Calculated properties

Q: What does LAK on r2SCAN geometries give for an O atom (bonded to 3 In; 3.30 Å from the defect) at interstitial H (charge +1; as a hydroxyl; nearest metals In at 2.4 Å, In at 2.6 Å, In at 2.7 Å, Ga at 2.8 Å and Ga at 2.8 Å) in amorphous 4:1:1 indium-gallium-zinc oxide (remark: such values missed their lab check; a learned potential made the glass; includes a lasting rearrangement of the glass; the sign means little, as η is near 1)?
A: The oxygen-17 quadrupolar coupling C_Q is -5.31 MHz.

Task: estimate the HSE06 on r2SCAN geometries result for an O atom (bonded to 2 Ga and 1 Zn; 2.98 Å from the defect) at an O vacancy (charge +2; the missing O was bonded to 2 Ga and 1 Zn; nearest metals Zn at 2.4 Å, Ga at 2.5 Å, Ga at 2.8 Å, Ga at 2.9 Å and Zn at 3.3 Å) in gallium zinc oxide (amorphous, 2 Ga per 1 Zn) (remark: such values missed their lab check; a learned potential made the glass).
Answer: oxygen-17 quadrupolar coupling C_Q 4.54 MHz

Q: What does LAK on r2SCAN geometries give for an O atom (bonded to 1 In and 2 Ga at 1.80 to 2.22 Å) in amorphous In-Ga oxide (In:Ga = 1:2) (defect-free, quenched sample 8) (remark: such values missed their lab check; a learned potential made the glass)?
A: The oxygen-17 quadrupolar coupling C_Q is 3.99 MHz.

Task: estimate the LAK on r2SCAN geometries result for an O atom (bonded to 1 In and 3 Zn; 3.93 Å from the defect) at interstitial H (charge -1; as a hydroxyl; nearest metals Zn at 2.3 Å, In at 2.4 Å, Zn at 2.5 Å, Zn at 2.6 Å and In at 3.1 Å) in indium zinc oxide (amorphous, 1 In per 2 Zn) (remark: such values missed their lab check; a learned potential made the glass; it may ionize in a larger cell; metals trap two of the electrons, and in HSE06 such forms are almost never as stable as charge +1; includes a lasting rearrangement of the glass).
Answer: oxygen-17 quadrupolar coupling C_Q -2.70 MHz